Calculated properties

* Mn3Si4O12 (P-1): r2SCAN+U+rVV10 density ρ 3.44 g/cm³, E_compound − E_competing phases 35 meV per atom
* Au2Si3Bi (Cmcm), NM calculation: r²SCAN density ρ 8.54 g/cm³, E_coh per atom 3.81 eV per atom, density of states at the Fermi level 0.211 per eV per atom
* Ni2CoS6 (Pnnm): r²SCAN density ρ 4.47 g/cm³, E_compound − E_competing phases 26 meV per atom, E_coh per atom 3.94 eV per atom
* strontium niobium oxide SrNb2O5 (P2/m): r²SCAN density ρ 5.55 g/cm³, E_compound − E_competing phases 18 meV per atom, E_coh per atom 6.62 eV per atom, density of states at the Fermi level 0.17 per eV per atom
* niobium vanadium oxide Nb2V4O9 (P31): r²SCAN density ρ 5.51 g/cm³, E_compound − E_competing phases 65 meV per atom, E_coh per atom 6.40 eV per atom
* mercury bismuth phosphide Hg3Bi2P4 (P1): r2SCAN+rVV10 density ρ 8.42 g/cm³, E_compound − E_competing phases 16 meV per atom, E_coh per atom 2.37 eV per atom, density of states at the Fermi level 0.12 per eV per atom
* HfAuGa intermetallic (F-43m): r²SCAN density ρ 12.32 g/cm³, E_compound − E_competing phases 13 meV per atom, E_coh per atom 4.80 eV per atom
* platinum gold zirconium oxide PtAu2ZrO5 (P-1): r²SCAN density ρ 11.08 g/cm³, E_compound − E_competing phases 95 meV per atom, E_coh per atom 4.99 eV per atom, density of states at the Fermi level 0.15 per eV per atom